Calculated properties

LDA gives a neutral S vacancy defect in NiSbS in No. 198 (24-atom cell, μi = μi(pure element)) (remark: doubtful: it includes the strain energy of another functional's geometry) an energy of formation of 2.56 eV. MACE-MPA-0 (machine-learned potential) predicts that the neutral Si self-interstitial in HfSiS in No. 129 (referenced to the elemental phases, 24 atoms per supercell, biaxial ε∥ = -1% in (001)) has an energy of formation of 3.58 eV. MACE-MPA-0 (machine-learned potential) gives neutral In on the As site (site 2 of 7) in In2Ga5As7 in No. 1 (28-atom cell, μi = μi(pure element)) an energy of formation of 1.58 eV. PBE gives a neutral Hg vacancy defect in NaLiHg in No. 187 (36-atom cell, μi = μi(pure element)) an energy of formation of 0.80 eV. revPBE gives a neutral Ta vacancy defect in TaNiSi in No. 216 (24-atom cell, μi = μi(pure element)) (remark: doubtful: it includes the strain energy of another functional's geometry) an energy of formation of -0.98 eV. PBE+D3 predicts that a neutral O vacancy defect (site 3 of 5) in SiO2 in No. 5 (24-atom simulation cell, O-rich chemical potentials) (remark: doubtful: it includes the strain energy of another functional's geometry) has an energy of formation of 5.59 eV. MACE-MPA-0 (machine-learned potential) predicts that a neutral P vacancy defect (next to 3 Mo and 3 W) in TaWMo2P4 in No. 8 (24-atom cell, μi = μi(pure element)) has an energy of formation of 2.57 eV. PET-OMat-S+D3(BJ) (machine-learned potential) gives a neutral Sr vacancy defect (next to 3 Se and 3 Te) in Sr3SeTe2 in No. 187 (24-atom cell, μi = μi(pure element)) an energy of formation of 5.71 eV. PBE gives neutral Ni on the Si site (next to 1 Co and 3 Ni) in CoNi2Si6 in No. 164 (36-atom cell, μi = μi(pure element)) (remark: doubtful: it includes the strain energy of another functional's geometry) an energy of formation of 0.24 eV. PBEsol predicts that the neutral Cs self-interstitial in CsNiCl3 in No. 194 (30-atom cell, μi = μi(pure element)) has an energy of formation of 0.31 eV. PBE gives a neutral Ag vacancy defect in AgSn2 in No. 225 (24-atom simulation cell, Ag-rich chemical potentials) an energy of formation of 0.32 eV. WC gives a neutral Au vacancy in YAuSn in P63mc (36-atom cell, from the pure elements) (remark: doubtful: it includes the strain energy of another functional's geometry) an energy of formation of 1.70 eV.